Computed values

crystal & symmetry & functional & heat of formation [eV per atom] \\
\hline
CsKZn2P2 & P-3m1 & r²SCAN & -0.57 \\
Sr2PdAl & R3m & PET-OMat-S (machine-learned potential) & -0.49 \\